Simulation summary

With HSE06, we obtain for Lu$_{2}$SrGeO$_{6}$ (P2$_{1}$, #4) a computed band gap of 6.14 eV.
Calculations on SiNF (P3m1, #156) with r2SCAN+rVV10 yield a formation energy of -2.11 eV/atom.
With r2SCAN, we obtain for Re$_{2}$NiO$_{6}$ (P2$_{1}$/c, #14) a spin polarisation of a current along its best direction of 0.0 %, a largest altermagnetic splitting of 0.00 eV, a mean altermagnetic splitting of 0.000 eV and a lead of the best altermagnetic order over the best other of -8.3 meV per magnetic atom.
Calculations on VLiF$_{6}$ (R$\bar{3}$, #148) with r2SCAN+U yield a formation energy of -2.94 eV/atom.